DFT results

Q: What does PBEsol on HSE06 geometries give for P on N's site in β-Si3N4 in P63/m (charge -1, spin 1/2, on the N site with 3 Si at a mean 1.74 Å, about C1 symmetry) (remark: this charge is never the stable one)?
A: The total spin population on the N atoms is 0.37 electrons, the total spin population on the P atoms is 0.01 electrons and the total spin population on the Si atoms is 0.63 electrons.